## glassy Zr0.62Si0.38Ox
r²SCAN with HSE06's shift results
remark: a learned potential made the glass
calculated optical band gap (Tauc): 5.33 eV
refractive index at 633 nm: 1.933

## amorphous Hf85Ba15 oxide
r²SCAN with HSE06's shift results
remark: a learned potential made the glass
calculated optical band gap (Tauc): 5.56 eV
refractive index at 633 nm: 2.010

## amorphous Al65Si35 oxynitride with 42% N
r²SCAN with HSE06's shift results
remark: a learned potential made the glass
calculated optical band gap (Tauc): 4.98 eV
refractive index at 633 nm: 1.818

## glassy Te0.49Ge0.33S0.18
r²SCAN with HSE06's shift results
remark: a learned potential made the glass; this method failed a lab check: Tauc gap, between like materials
calculated optical band gap (Tauc): 0.675 eV

## glassy Ge0.68Pb0.14La0.1Ti0.08O1.81
r²SCAN with HSE06's shift results
remark: a learned potential made the glass
calculated optical band gap (Tauc): 4.42 eV
refractive index at 633 nm: 1.879

## glassy Hf0.67Ti0.25Ta0.08O2.04
r²SCAN with HSE06's shift results
remark: a learned potential made the glass
calculated optical band gap (Tauc): 4.40 eV
refractive index at 633 nm: 2.153

## glassy Se0.45Ge0.31Sb0.24
r²SCAN with HSE06's shift results
remark: a learned potential made the glass; this method failed a lab check: Tauc gap, between like materials
calculated optical band gap (Tauc): 0.803 eV

## glassy aluminum silicon calcium oxynitride (Al0.5Si0.36Ca0.14O1.469N0.094)
r²SCAN with HSE06's shift results
remark: a learned potential made the glass
calculated optical band gap (Tauc): 5.86 eV
refractive index at 633 nm: 1.648

## glassy Te0.5Ga0.3Ge0.14As0.06
r²SCAN with HSE06's shift results
remark: a learned potential made the glass; this method failed a lab check: Tauc gap, between like materials
calculated optical band gap (Tauc): 0.828 eV

## glassy Hf0.36La0.36Ta0.28O1.96
r²SCAN with HSE06's shift results
remark: a learned potential made the glass
calculated optical band gap (Tauc): 5.05 eV
refractive index at 633 nm: 2.071

## glassy Hf0.83Al0.11La0.06Ox
r²SCAN with HSE06's shift results
remark: a learned potential made the glass
calculated optical band gap (Tauc): 5.56 eV
refractive index at 633 nm: 2.062

## glassy Se0.62Ga0.27Ge0.11
r²SCAN with HSE06's shift results
remark: a learned potential made the glass; this method failed a lab check: Tauc gap, between like materials
calculated optical band gap (Tauc): 1.69 eV

## glassy aluminum boron zirconium silicon oxynitride (Al0.63B0.17Zr0.12Si0.08O0.8N0.533)
r²SCAN with HSE06's shift results
remark: a learned potential made the glass
calculated optical band gap (Tauc): 4.21 eV
refractive index at 633 nm: 1.926

## glassy Si0.66Na0.34O1.49
r²SCAN with HSE06's shift results
remark: a learned potential made the glass
calculated optical band gap (Tauc): 5.86 eV
refractive index at 633 nm: 1.487

## glassy Se0.42Ge0.34Ga0.24
r²SCAN with HSE06's shift results
remark: a learned potential made the glass; this method failed a lab check: Tauc gap, between like materials
calculated optical band gap (Tauc): 0.856 eV

## glassy Nb0.82La0.18Ox
r²SCAN with HSE06's shift results
remark: a learned potential made the glass
calculated optical band gap (Tauc): 4.22 eV

## amorphous Si31B24Al23Ti22 oxide
r²SCAN with HSE06's shift results
remark: a learned potential made the glass
calculated optical band gap (Tauc): 4.61 eV
refractive index at 633 nm: 1.664

## glassy Ge0.47Se0.38Te0.15
r²SCAN with HSE06's shift results
remark: a learned potential made the glass; this method failed a lab check: Tauc gap, between like materials
calculated optical band gap (Tauc): 0.772 eV

## glassy Sn0.53Al0.36Zn0.11O1.71
r²SCAN with HSE06's shift results
remark: a learned potential made the glass
calculated optical band gap (Tauc): 2.87 eV
refractive index at 633 nm: 1.935

## glassy Ta0.81Sr0.12Mg0.07Ox
r²SCAN with HSE06's shift results
remark: a learned potential made the glass
calculated optical band gap (Tauc): 4.71 eV
refractive index at 633 nm: 2.049

## amorphous Zr89Y11 oxide
r²SCAN with HSE06's shift results
remark: a learned potential made the glass
calculated optical band gap (Tauc): 5.04 eV
refractive index at 633 nm: 2.191

## glassy Y0.64Ta0.36O1.86
r²SCAN with HSE06's shift results
remark: a learned potential made the glass
calculated optical band gap (Tauc): 5.03 eV
refractive index at 633 nm: 2.039

## non-crystalline Hf32.9Al4.9O40.4N21.8
r²SCAN with HSE06's shift results
remark: a learned potential made the glass
calculated optical band gap (Tauc): 3.54 eV
refractive index at 633 nm: 2.316

## amorphous Al73Hf27 oxide
r²SCAN with HSE06's shift results
remark: a learned potential made the glass
calculated optical band gap (Tauc): 5.82 eV
refractive index at 633 nm: 1.814

## glassy La0.47Ti0.38Nb0.15O1.84
r²SCAN with HSE06's shift results
remark: a learned potential made the glass
calculated optical band gap (Tauc): 4.52 eV
refractive index at 633 nm: 2.151

## glassy Ti0.54Zr0.46Ox
r²SCAN with HSE06's shift results
remark: a learned potential made the glass
calculated optical band gap (Tauc): 4.23 eV
refractive index at 633 nm: 2.321

## glassy Y0.92Hf0.08Ox
r²SCAN with HSE06's shift results
remark: a learned potential made the glass
calculated optical band gap (Tauc): 5.29 eV
refractive index at 633 nm: 2.002

## glassy Si0.63Ge0.27Na0.1O1.85
r²SCAN with HSE06's shift results
remark: a learned potential made the glass
calculated optical band gap (Tauc): 5.51 eV
refractive index at 633 nm: 1.536

## glassy Ta0.51Ti0.49O2.25
r²SCAN with HSE06's shift results
remark: a learned potential made the glass
calculated optical band gap (Tauc): 4.19 eV
refractive index at 633 nm: 2.244

## glassy Ti0.6Zr0.33Te0.07Ox
r²SCAN with HSE06's shift results
remark: a learned potential made the glass
calculated optical band gap (Tauc): 4.07 eV
refractive index at 633 nm: 2.304

## glassy Si0.44Ca0.4Al0.16O1.52
r²SCAN with HSE06's shift results
remark: a learned potential made the glass
calculated optical band gap (Tauc): 6.42 eV
refractive index at 633 nm: 1.624

## glassy La0.58Hf0.42O1.71
r²SCAN with HSE06's shift results
remark: a learned potential made the glass
calculated optical band gap (Tauc): 5.28 eV
refractive index at 633 nm: 2.064